Simulation summary

Ga3SbTe3 [Cm], (11-3) surface | r²SCAN+rVV10 | surface energy γ: 0.54 J/m²
weberite-type Sm3NbO7 [Cmcm, no. 63], (2 0 1) surface | r²SCAN | surface energy γ: 1.23 J/m²
Lu3BC3 [Cmcm, no. 63], (1 0 0) surface | r²SCAN | surface energy γ: 1.25 J/m²
CaAu [Cmcm, no. 63], (1 0 1) surface | r²SCAN | surface energy γ: 0.70 J/m²
Sc4O3 [I4/mmm, no. 139], (1 0 0) surface | r²SCAN | surface energy γ: 1.11 J/m²
ThB12 (thorium dodecaboride) [Fm-3m, no. 225], (3 1 1) surface | r²SCAN | surface energy γ: 2.81 J/m²
SnPOF7 [Pbca], (100) surface | r²SCAN+rVV10 | surface energy γ: 0.16 J/m²
BaPd3Cu2 [P6/mmm, no. 191], (21-32) surface | r²SCAN+rVV10 | surface energy γ: 1.57 J/m²
LiNbO3-type PbZnO3 [R3c, no. 161], (01-15) surface | r²SCAN+rVV10 | surface energy γ: 1.45 J/m²
MnCo2Ga4 [P4/mmm, no. 123], (1 1 1) surface | r²SCAN | surface energy γ: 1.50 J/m²
Ni15Si24Bi [P3m1, no. 156], (10-13) surface, spin-restricted | r²SCAN | surface energy γ: 1.23 J/m²
Zr3NbO [Pm-3m, no. 221], (1 0 0) surface | r²SCAN+rVV10 | surface energy γ: 1.95 J/m²
antiperovskite Nd3InN [Pm-3m, no. 221], (1 0 0) surface | r²SCAN | surface energy γ: 1.04 J/m²
half-Heusler LiMgSb [F-43m, no. 216], (1 1 0) surface | r²SCAN | surface energy γ: 0.56 J/m²
Sc4GeTe3 [Cmmm], (010) surface | r²SCAN+rVV10 | surface energy γ: 0.69 J/m²
AgCd8Sb15 [C2, no. 5], (1 1 1) surface | r²SCAN+rVV10 (remark: perhaps lowered by a distortion) | surface energy γ: 0.47 J/m²
RuSi8As8S7 [P1, no. 1], (0 1 -1) surface | r²SCAN+rVV10 (remark: may be polar) | surface energy γ: 0.36 J/m²
ordered Rb2Hg0.875Zn0.125F4 [Pmmm, no. 47], (0 1 0) surface | r²SCAN | surface energy γ: 0.24 J/m²
mullite-type YMn2O5, (1 0 1) surface | r²SCAN+rVV10 | surface energy γ: 1.79 J/m²
LaNi6Ge4 [P-6m2, no. 187], (20-21) surface, spin-restricted | r²SCAN | surface energy γ: 1.27 J/m²
CoGaGe [P2_1/m, no. 11], (1 0 0) surface, spin-restricted | r²SCAN | surface energy γ: 0.81 J/m²
Ca3Ga3N5 [P-1, no. 2], (1 0 0) surface | r²SCAN | surface energy γ: 1.15 J/m²
Zr5Se4 [I4/m, no. 87], (1 2 0) surface | r²SCAN | surface energy γ: 0.72 J/m²
Nd2PtO4 [Cmce, no. 64], (1 0 0) surface | r²SCAN (remark: may be polar) | surface energy γ: 2.08 J/m²